Within PBEsol, La substituting for Hf in monoclinic HfO2 (P21/c) (1 in 8) (remark: doubtful) is found to have an energy of substitution of 3.7 eV. A Cl dopant on a Se site (ClSe) in sphalerite-type cadmium selenide (1 in 16) was studied in PET-OMat-S+D3(BJ) (machine-learned potential), where its energy of substitution equals -0.4 eV. A Cd dopant on an Al site (CdAl) in D0c Pt3Al (1 in 8) was studied in r2SCAN (remark: doubtful: it includes the strain energy of another functional's geometry), where its energy of substitution equals 2.4 eV. An Au dopant on a Pt site (AuPt) (next to 5 In and 3 Mg) in MgPt2In3 (R3m) (1 in 8) was studied in PBE (remark: doubtful), where its energy of substitution equals 0.6 eV. Within r²SCAN+D3(BJ)-ATM, a Sb dopant on a Ta site (SbTa) in TiTaCN (R3m) (1 in 7) is found to have an energy of substitution of 6.4 eV. Within PBEsol, a C dopant on a N site (CN) in Na2NBr (P-6m2) (1 in 8) is found to have an energy of substitution of 0.1 eV. Bi substituting for Pt in CdPtF6 (R-3) (1 in 4) was studied in MACE-MPA-0 (machine-learned potential), where its energy of substitution equals -3.7 eV. Within PBEsol, Sc substituting for Nb in NbCu (P63/mmc) (1 in 16) is found to have an energy of substitution of -1.1 eV. Within PBE, a Hf dopant on a Ta site (HfTa) (next to 8 Ta) in Ta2W (P4/mmm) (1 in 16) is found to have an energy of substitution of 0.4 eV. A Se dopant on an As site (SeAs) (site 4 of 4) in Ga5BAs6 (Pmm2) (1 in 12) was studied in PBEsol, where its energy of substitution equals 0.2 eV. A Fe dopant on a Mo site (FeMo) (site 2 of 2) in ZrNbMo2S8 (P3m1) (1 in 6) was studied in PBE+D3(BJ), where its energy of substitution equals 2.8 eV. Within PBEsol, a vanadium dopant on a Ti site in rhombohedral BTO (under -3% of biaxial strain in the (0001) plane, 1 in 7) is found to have an energy of substitution of 2.2 eV. A Zn dopant on an In site (ZnIn) (site 3 of 4) in ordered In0.8Ga0.2As0.4Sb0.6 (Cm) (1 in 12) was studied in PBEsol, where its energy of substitution equals 0.3 eV. A Ga dopant on an In site (GaIn) in ordered Sc0.5In0.5ZrN2 (R3m) (1 in 4) was studied in PBEsol, where its energy of substitution equals -0.4 eV. Pb substituting for Ga in In3GaSe3S (P3m1) (1 in 4) was studied in rVV10, where its energy of substitution equals 1.1 eV. Within PBEsol, P substituting for O (site 3 of 3) in Mg3Zn2O5 (R-3m) (1 in 20) is found to have an energy of substitution of 7.1 eV.